{"compound": "Pm-3m ScAl3(100)/C2/c SrAl4O7(100) Schottky contact", "method": "r²SCAN+rVV10 with HSE06 band edges", "remark": "this method failed a lab check: a barrier's change between two metals on one substrate", "φBn [eV]": 0.88, "φBp [eV]": 4.71}
{"compound": "R-3m MgB9N(0001) on top of P4_2/mnm TiO2(101)", "method": "r²SCAN+rVV10", "work of separation (WoS) [J m⁻²]": 2.08, "minimum distance across the interface d_min [angstrom]": 1.41, "interfacial dipole [eV]": -0.27}